Simulation summary

orthorhombic Ni5SnAs2 in Immm, no. 71, (001) slab, 16.7 Å film | PBEsol+DMFT | largest persistent d-electron local moment in the paramagnet: 0.072 Bohr magnetons | instantaneous d-shell moment (maximum over sites): 0.995 Bohr magnetons | quasiparticle mass enhancement 1/Z: 1.359
tetragonal diiron boride in I4/mcm, no. 140, Ti_Fe center, 1 in 16 | PBEsol+DMFT | largest persistent d-electron local moment in the paramagnet: 0.945 Bohr magnetons | instantaneous d-shell moment (maximum over sites): 1.960 Bohr magnetons